First-principles data

compound & symmetry & system & functional & result \\
\hline
Hf2 S5 Se1 Zr1 & P3m1 & - & HSE06+D3(BJ) & computed smallest direct gap 1.911 eV; median energy of the optical transitions 5.454 eV \\
S6 Sn1 Ta1 Zr1 & Cm & - & r2SCAN+rVV10 & density of states within about 0.2 eV of the Fermi level 0.242 states/eV per atom \\
Cu2 Mg3 Pt1 Y3 & P-62m & at 4 GPa & WC & computed band gap 0.0 eV \\
Au1 La1 Te2 & Pc & - & revM06 & computed smallest direct gap 3.544 eV \\